Calculated properties

zinc-blende GeSi in F-43m, Pb on Si's site, ordered model, neutral by HSE06 hybrid DFT => Pb–Ge distance to the 4 nearest Ge neighbors 2.61 angstrom, k_stretch(Pb–Ge) for the 4 nearest Ge atoms 7.9 eV/Å²